zinc-blende gallium(III) antimonide (space group F$\bar{4}$3m), substitutional S impurity at the Sb site (S$_{Sb}$), charge +1, Td symmetry, local vibrational mode: the only one, mostly of atoms other than the defect's S, in a phonon gap by RPBE at r²SCAN's lattice (remark: its lab check passed, but had no case like this) → harmonic wavenumber (64-site cell, one k-point) 171 cm-1
monoclinic hafnium(IV) oxide (space group P2$_1$/c), Zr–Si complex (Zr$_{Hf}$–Si$_{Hf}$), charge +1, spin 1/2, about C1 symmetry, nucleus: Hf with 7 O at 2.02 to 2.27 Å, 2.15 Å from the atom with the most spin by PBEsol on HSE06 geometries → net spin on the atom (in its Voronoi cell) -0.001 electrons
amorphous SiO_x network with stoichiometry x = 1.75 (represented by Si$_{40}$O$_{70}$), reaction Si-Si + NH3 → Si-NH2 + H-Si of one molecule with one Si-Si bond, for cleavage of one 2.37 Å bond chosen for its low TS energy, with attack on Si bound to 3 O and 1 Si, the leaving-group Si joined to 3 O and 1 Si at 107°, 110° and 112° to the cleaved bond by PBE0-D3(BJ) on r²SCAN+rVV10 geometries (remark: the same calculation in r2SCAN+rVV10 missed its lab check on reaction energies; the glass is a bond-switching model) → reaction energy (from the free gas and the empty glass, negative if favourable) -0.60 eV
Ge(110), with one H on each top Ge atom, etch step (*Ge)(*GeH)2Ge(NH2) + HF(g) → (*Ge)(*GeH)GeF(NH2) + *GeH2 (HF breaking the Ge-Ge chain bond), 1.36 nm² cell by r²SCAN+rVV10 → Ge-F distance at the transition state (a bond that the reaction forms) 2.09 Å, Ge-H distance at the transition state (a bond that the reaction forms) 1.68 Å, F-H distance at the transition state (a bond that the reaction breaks) 1.38 Å, Ge-Ge distance at the transition state (a bond that the reaction breaks) 3.01 Å, lower bound on the transition state's imaginary frequency 642 cm-1
AlH(CH$_3$) adsorbed at Al/Ni-terminated NiAl(110) with 1.2 nm⁻² of pre-adsorbed iPr-amd, 1.64 nm² cell, iPr-amd: N,N'-diisopropylacetamidinate by rev-vdW-DF2 → net Bader charge on the adsorbate 0.52 e, work function change on adsorption 0.00 eV, highest harmonic wavenumber of the adsorbate 3011 cm-1
HfN (hafnium(III) nitride) (space group Fm$\bar{3}$m), substitutional Rh impurity at the Hf site (Rh$_{Hf}$) by RPBE on r²SCAN geometries (remark: not checked against measurements) → solution energy (against bulk Rh and bulk Hf) 3.29 eV
intermetallic CuPd (space group Pm$\bar{3}$m) by RPBE → lattice constant a 3.046 Å [experiment: a = 2.99 Å (CsCl type)]
Zn_Hf point defect close to the interface of amorphous HfO$_2$ on amorphous InGa$_3$Zn$_2$O$_8$, at a depth of 0.9 Å in amorphous HfO$_2$ from interface 2, 6-fold coordinated by O by HSE (remark: one site in one model; this method missed its lab check) → isotropic O-17 hyperfine coupling of the atom with the most spin (charge state -1) -48.8 MHz
zinc-blende gallium monoarsenide (space group F$\bar{4}$3m), vacancy–Sn complex (V$_{As}$–Sn$_{Ga}$), spin-polarized, total moment 1 μB at charge state +1 and 0 μB at charge state 0, not the lowest-energy structure but a metastable one at charge state +1 by DD-r²SCAN (remark: one charge is never the lowest (negative U)) → mass-weighted displacement ΔQ between the charge states (+1/0) 10.68 amu^½ Å, largest displacement of an atom between the charge states (+1/0) 0.91 Å
short-circuited Ru(0001)/ZrO$_2$(111)/Ru(0001) capacitor with a polar Pca2_1 film, 6 cation planes thick, hcp Ru strained to fit the film, abrupt single-domain model, polarization counted from cubic fluorite, with 1/2 O removed for each outermost cation at its top interface, polarized away from the top interface by LDA on r²SCAN+rVV10 geometries (remark: the same calculation in HSE06 missed its lab check) → electron barrier (interface that the polarization points away from) 1.15 eV, electron barrier (interface that the polarization points toward) 1.51 eV, hole barrier (interface that the polarization points away from) 2.60 eV, hole barrier (interface that the polarization points toward) 2.24 eV
Si$_2$H$_6$ adsorbed on Si-terminated TaSi$_2$(10$\bar{1}$2) precovered with 15.7 F per nm², slab area 1.53 × 10⁻¹⁴ cm² per cell by RPBE//rev-vdW-DF2 (remark: the same calculation in rev-vdW-DF2 missed its lab check on clean surfaces; the surface itself rearranges; the layer rearranges into a lower form than its reference; it may split as it lands; an adsorbate has partly split; the layer has a lower arrangement that the search missed; the search may have missed a lower arrangement of the layer; may include a further rebuilding of the surface; it binds differently on the clean surface) → change in adsorption energy from the clean surface (positive if weaker) 0.74 eV
TS2 of the aqueous In(OH)$_2$(H$_2$O)-AsH$_2$ + H2O reaction (In–As cleavage, cluster model of InAs), 6 further explicit waters, in pure water, hydrolysis; at this point: In-As breaks by B3LYP-D4/C-PCM → In-As distance (bond to the leaving group) 3.415 Å, magnitude of the imaginary frequency 47 cm-1
NbSi$_2$ (niobium disilicide) (space group P6$_2$22), Mo diffusing by the vacancy mechanism, Nb-substitutional, in a pair with V_Nb, rich limits at Δμ$_i$ = 0 or zero vacancy formation energy, whichever is reached first, without other compounds by RPBE on r²SCAN geometries (remark: the same calculation in r2SCAN missed its lab check; an upper bound; diffusion in real samples may be far faster) → activation energy of diffusion with equilibrium vacancies (Nb-rich) 8.29 eV, activation energy of diffusion with equilibrium vacancies (Si-rich) 6.71 eV
3C-SiC (F-43m) with S on 3.12% of the C sites (1.5×10²¹ cm⁻³), periodic array of neutral dopants, at the undoped r2SCAN lattice, no spin-orbit coupling by LAK on r²SCAN geometries (remark: not checked against measurements) → shift on doping of the lowest level into which the conduction band edge splits -0.675 eV, spectral weight of the lowest level into which the conduction band edge splits 32 %, shift on doping of the second-lowest level into which the conduction band edge splits -0.051 eV, spectral weight of the second-lowest level into which the conduction band edge splits 66 %
amorphous InGaZnO$_4$ with a surface OH density of 6.9 nm⁻², N atom (in C4H12N2Zr; bonded to 2 C and Zr, and to Ga of the surface) of the adsorbed product of the step O-H* + O-Zr(NMe2)3* → (O)2Zr(NMe2)2* + HNMe2 (earlier: Zr(NMe2)4 binds at O-H and loses NMe2 as HNMe2), at a coverage of 0.86/nm² by r²SCAN ΔSCF on r²SCAN+rVV10 geometries (remark: not checked against measurements; one small patch, and a learned potential made the glass; the surface is metastable, as it has a lower form; the product may have lower forms) → core-level N 1s binding-energy shift (relative to N bonded to 2 C and Zr in gaseous Zr(NMe2)4) 0.31 eV, initial-state part of the N 1s shift (relative to N bonded to 2 C and Zr in gaseous Zr(NMe2)4) 1.19 eV, final-state (screening) part of the N 1s shift (relative to N bonded to 2 C and Zr in gaseous Zr(NMe2)4) -0.88 eV
monolayer of WSe2, one impact of a neutral 35 eV Ar atom, incident along the normal, aimed at a point 0.1 Å from the middle of the widest gap between the top atoms, on a line that passes 1.81 Å from Se at the top and 1.94 Å from Se at the top, slab at 0 K by RPBE molecular dynamics (remark: not checked against measurements; one trajectory, not a mean) → kinetic energy of the transmitted Ar 11.05 eV, share of its energy that the transmitted Ar keeps 31.6 %
cleavage by F⁻ ion in water of the Si-O bond linking Si(CH$_2$CH$_2$CF$_3$)(CH$_3$)$_2$ and OSiH$_3$ in a cluster model of a silylated oxide or low-k film, extra explicit waters: 3, etchant: 1 M, mechanism: associative by PBE0-D3(BJ)/SMD//B3LYP-D4 (remark: this method missed its lab check) → Gibbs energy barrier at 25 °C (largest rise from the reactants or any minimum reached first) 96.3 kJ/mol, log10 of the Eyring rate per bond in s⁻¹ (25 °C, 1 mol/L of etchant) -4.1
4H-SiC with SiO$_2$ films on its polar faces, C atom (bonded to 1 H at 1.10 Å and 3 Si at 1.86 to 1.87 Å; bonded to the added H; 1.0 Å into the 4H-SiC from the interface at the Si face (0001) of 4H-SiC) at a Si vacancy with added 3 H (charge 0; spin moment 1 μB; 3.1 Å into the 4H-SiC from the interface at the Si face (0001) of 4H-SiC) in a stack by PBEsol ΔSCF on HSE06 geometries (remark: atoms' shifts narrowly missed their lab check; one small model of the interface) → initial-state part of the C 1s shift (relative to the same atom without the defect) -0.25 eV, final-state (screening) part of the C 1s shift (relative to the same atom without the defect) 0.31 eV
the gas-phase dissociation AsH2(hmds) → AsH(hmds) + H, hmds: bis(trimethylsilyl)amido by PBE0-D3(BJ)//ωB97X-D3(BJ) (remark: not checked against measurements) → bond dissociation energy at 0 K 2.74 eV
Mo3Al (space group Pm-3n), Ti migration by the vacancy mechanism, on Mo's site, paired with a vacancy of Mo by r²SCAN → Bader charge of Ti (in the lowest state) 1.21 e, magnetic moment of Ti (in the lowest state) 0 μB, relaxation volume (in the lowest state) -2.6 Å³, shortest Ti-Mo distance (in the lowest state) 2.57 Å, shortest Ti-Al distance (in the lowest state) 2.72 Å
interstitial H in amorphous Sn-Zn oxide (Sn:Zn = 1:1), 155-atom sample no. 5 by HISS (remark: a learned potential made the glass; not checked against measurements) → transition level below conduction band (+1/-1, between each charge's most stable site, counting only the hydride at -1) -0.65 eV, transition level below conduction band (+1/-1, between each charge's most stable site) -0.40 eV
reaction Al(N(CH3)2)* + H* → Al* + HN(CH3)2* on Al/Cu-terminated θ-CuAl2(101) by harmonic transition-state theory on RPBE//rev-vdW-DF2 (remark: the saddle is only one stage's, and another may be higher; DFT didn't follow the whole path) → log10 of the forward rate constant in s⁻¹ (200 °C, per site at unit coverages) 2.2, log10 of the forward rate constant in s⁻¹ (300 °C, per site at unit coverages) 4.3, log10 of the forward rate constant in s⁻¹ (400 °C, per site at unit coverages) 5.8, log10 of the backward rate constant in s⁻¹ (300 °C, per site at unit coverages) 5.3
amorphous In-Ga oxide (In:Ga = 1:2), In atom (bonded to 5 O at 2.03 to 2.32 Å), defect-free, quenched sample 7 by r²SCAN (remark: such values missed their lab check, which had only other elements; a learned potential made the glass) → quadrupole coupling C_Q of ¹¹⁵In -258 MHz, field-gradient asymmetry η 0.69
cubic yttrium sesquioxide, substitutional Sb impurity at the Y site (Sb$_{Y}$), Y site, CN = 6 (O), d$_{avg}$ = 2.28 Å, M = 1 μB (q = -3), 0 μB (q = -4) by r²SCAN + one-dimensional multiphonon theory with HSE06 coupling (remark: it has rearranged away from the named sites; one charge is never the lowest (negative U); the same atoms are lower as another defect; the repulsion is overstated; such values missed their lab check badly, and real capture can be far faster) → direct multiphonon capture cross-section at 300 K (electron capture at charge -3) 8.4e-22 cm²